DFT results

| formula | system | functional | remark | result |
|---|---|---|---|---|
| Ge vacancy near the interface of pseudomorphic Si0.5Ge0.5 on Si(001) | 7.7 Å into the Si0.5Ge0.5 from interface 1, at a site bonded to 3 Ge + 1 Si | HSE06 | one site in one model | net spin magnetic moment in charge state 0 0.00 μ_B; nearest Ge–Ge spacing across the vacancy for q = 0 2.85 angstrom |
| interstitial oxygen near the interfaces of a ZrO2/SiO2 bilayer dielectric on Si(001) | 2.4 Å into the amorphous SiO2 from interface 3, the second interface of SiO2 with ZrO2, bonded to 2 Si at charge 0, bonded to 2 Si at charge -2 | HSE06 | one site in one model; the defect moves or rebonds away from this site | net spin magnetic moment in charge state -1 1 μ_B; minimum bond length at the O atom (O–Si bond), charge state -1 1.588 angstrom; IAO partial charge on O (charge state -1) -0.93 e; largest Hirshfeld atomic magnetic moment, on O, in charge state -1 0.51 μ_B |